Crystal  Space group  System  Theory  Result
Ti2V3Cu  R-3m, rhombohedral  -  SevenNet-0 (machine-learned potential)  elastic tensor component C44 37.23 GPa; Poisson's ratio (Voigt–Reuss–Hill average) 0.373; polycrystalline P-wave velocity 5.904 km s⁻¹; polycrystalline transverse sound velocity 2.654 km s⁻¹; Θ_D (elastic) 365.2 K
PtFe2CoNi  P4mm, tetragonal  -  PET-OMat-S (machine-learned potential)  elastic tensor component C44 103.4 GPa; Poisson's ratio (Voigt–Reuss–Hill average) 0.349; polycrystalline P-wave velocity 4.812 km s⁻¹; polycrystalline transverse sound velocity 2.320 km s⁻¹; Θ_D (elastic) 336.2 K
InAl3N2P2  P3m1, trigonal  -  PET-MAD-S 1.6 (machine-learned potential)  elastic tensor component C44 51.99 GPa; Poisson's ratio (Voigt–Reuss–Hill average) 0.279; hardness (Vickers, empirical estimate) 8.522 GPa; polycrystalline P-wave velocity 7.145 km s⁻¹; polycrystalline transverse sound velocity 3.958 km s⁻¹; Θ_D (elastic) 516.0 K
Ta6AlGaP  P-6, hexagonal  -  MACE-MPA-0 (machine-learned potential)  elastic tensor component C44 97.29 GPa; Poisson's ratio (Voigt–Reuss–Hill average) 0.318; polycrystalline P-wave velocity 4.764 km s⁻¹; polycrystalline transverse sound velocity 2.460 km s⁻¹; Θ_D (elastic) 323.1 K
AgIn2AsSe2  I-4m2, tetragonal  -  r²SCAN  elastic tensor component C44 21.39 GPa; Poisson's ratio (Voigt–Reuss–Hill average) 0.353; polycrystalline P-wave velocity 3.699 km s⁻¹; polycrystalline transverse sound velocity 1.763 km s⁻¹; Θ_D (elastic) 193.9 K
ScTe4  P4/mcc, tetragonal  -  r²SCAN  elastic tensor component C44 11.10 GPa; Poisson's ratio (Voigt–Reuss–Hill average) 0.212; polycrystalline P-wave velocity 2.943 km s⁻¹; polycrystalline transverse sound velocity 1.780 km s⁻¹; Θ_D (elastic) 184.1 K
RbCuCrTe2  I-4m2  -  MACE-MPA-0 (machine-learned potential)  elastic tensor component C44 11.60 GPa; Poisson's ratio (Voigt–Reuss–Hill average) 0.253; polycrystalline P-wave velocity 2.780 km s⁻¹; polycrystalline transverse sound velocity 1.599 km s⁻¹; Θ_D (elastic) 171.3 K
Hf2WPt  P4/mmm  -  PET-OMAD-S (machine-learned potential)  elastic tensor component C44 73.72 GPa; Poisson's ratio (Voigt–Reuss–Hill average) 0.342; polycrystalline P-wave velocity 3.904 km s⁻¹; polycrystalline transverse sound velocity 1.912 km s⁻¹; Θ_D (elastic) 244.9 K
Ga4B3N7  R3m, rhombohedral  -  PET-OMat-S (machine-learned potential)  elastic tensor component C44 110.3 GPa; Poisson's ratio (Voigt–Reuss–Hill average) 0.314; hardness (Vickers, empirical estimate) 13.81 GPa; polycrystalline P-wave velocity 8.006 km s⁻¹; polycrystalline transverse sound velocity 4.168 km s⁻¹; Θ_D (elastic) 662.2 K
Hf4SnS9Se  P3m1, trigonal  -  SevenNet-l3i5+D3(BJ) (machine-learned potential)  elastic tensor component C44 14.34 GPa; Poisson's ratio (Voigt–Reuss–Hill average) 0.247
Hf2CSe MAX phase  -  -  PET-MAD-S 1.6 (machine-learned potential)  elastic tensor component C44 134.5 GPa; Poisson's ratio (Voigt–Reuss–Hill average) 0.190; polycrystalline P-wave velocity 5.169 km s⁻¹; polycrystalline transverse sound velocity 3.199 km s⁻¹; Θ_D (elastic) 418.8 K
Sc4RuAg3  P4/mmm, tetragonal  -  PET-OMat-S (machine-learned potential)  elastic tensor component C44 43.89 GPa; Poisson's ratio (Voigt–Reuss–Hill average) 0.324; polycrystalline P-wave velocity 4.595 km s⁻¹; polycrystalline transverse sound velocity 2.347 km s⁻¹; Θ_D (elastic) 291.7 K
ZrV3O6  R-3  -  MACE-MPA-0 (machine-learned potential)  elastic tensor component C44 48.81 GPa; Poisson's ratio (Voigt–Reuss–Hill average) 0.339; polycrystalline P-wave velocity 6.658 km s⁻¹; polycrystalline transverse sound velocity 3.285 km s⁻¹; Θ_D (elastic) 458.0 K
FeNiAs  P-62m, hexagonal  -  SevenNet-0 (machine-learned potential)  elastic tensor component C44 8.23 GPa; Poisson's ratio (Voigt–Reuss–Hill average) 0.431; polycrystalline P-wave velocity 3.995 km s⁻¹; polycrystalline transverse sound velocity 1.388 km s⁻¹; Θ_D (elastic) 202.6 K
SnZn3  Pm-3m, cubic  lattice fixed to that of SnNi3  LDA  elastic tensor component C44 69.83 GPa; Poisson's ratio (Voigt–Reuss–Hill average) 0.378; polycrystalline P-wave velocity 6.617 km s⁻¹; polycrystalline transverse sound velocity 2.934 km s⁻¹; Θ_D (elastic) 428.6 K
Co3Pd2Si5  P4/mmm, tetragonal  -  PET-OMat-S (machine-learned potential)  elastic tensor component C44 5.26 GPa; Poisson's ratio (Voigt–Reuss–Hill average) 0.459; polycrystalline P-wave velocity 4.989 km s⁻¹; polycrystalline transverse sound velocity 1.380 km s⁻¹; Θ_D (elastic) 203.8 K
Rb3K2LiAs2  R-3m, rhombohedral  -  PET-OMat-S+D3(BJ) (machine-learned potential)  elastic tensor component C44 5.06 GPa; Poisson's ratio (Voigt–Reuss–Hill average) 0.271; polycrystalline P-wave velocity 2.964 km s⁻¹; polycrystalline transverse sound velocity 1.663 km s⁻¹; Θ_D (elastic) 171.6 K
VIrGe  P-42m  -  PET-OMat-S (machine-learned potential)  elastic tensor component C44 63.26 GPa; Poisson's ratio (Voigt–Reuss–Hill average) 0.352; polycrystalline P-wave velocity 4.986 km s⁻¹; polycrystalline transverse sound velocity 2.381 km s⁻¹; Θ_D (elastic) 311.0 K
NbMoInC  P-3m1  -  SevenNet-l3i5 (machine-learned potential)  elastic tensor component C44 57.85 GPa; Poisson's ratio (Voigt–Reuss–Hill average) 0.340; polycrystalline P-wave velocity 5.337 km s⁻¹; polycrystalline transverse sound velocity 2.628 km s⁻¹; Θ_D (elastic) 351.5 K
In3Ga3N2As4  P3m1  -  r²SCAN  elastic tensor component C44 33.35 GPa; Poisson's ratio (Voigt–Reuss–Hill average) 0.285; hardness (Vickers, empirical estimate) 6.102 GPa; polycrystalline P-wave velocity 4.816 km s⁻¹; polycrystalline transverse sound velocity 2.642 km s⁻¹; Θ_D (elastic) 317.5 K
SrAuP  P6_3/mmc, hexagonal  -  PET-OMat-S (machine-learned potential)  elastic tensor component C44 28.48 GPa; Poisson's ratio (Voigt–Reuss–Hill average) 0.278; polycrystalline P-wave velocity 3.852 km s⁻¹; polycrystalline transverse sound velocity 2.136 km s⁻¹; Θ_D (elastic) 246.9 K
TiMoInC  P6_3mc, hexagonal  -  SevenNet-0 (machine-learned potential)  elastic tensor component C44 55.55 GPa; Poisson's ratio (Voigt–Reuss–Hill average) 0.331; polycrystalline P-wave velocity 5.627 km s⁻¹; polycrystalline transverse sound velocity 2.827 km s⁻¹; Θ_D (elastic) 382.4 K
GdHgGa  P6_3/mmc, hexagonal  -  SevenNet-l3i5 (machine-learned potential)  elastic tensor component C44 27.30 GPa; Poisson's ratio (Voigt–Reuss–Hill average) 0.323; polycrystalline P-wave velocity 3.143 km s⁻¹; polycrystalline transverse sound velocity 1.607 km s⁻¹; Θ_D (elastic) 188.1 K
SrVNiAs2  I-4m2  -  MACE-MPA-0 (machine-learned potential)  elastic tensor component C44 23.63 GPa; Poisson's ratio (Voigt–Reuss–Hill average) 0.300; polycrystalline P-wave velocity 4.091 km s⁻¹; polycrystalline transverse sound velocity 2.188 km s⁻¹; Θ_D (elastic) 268.2 K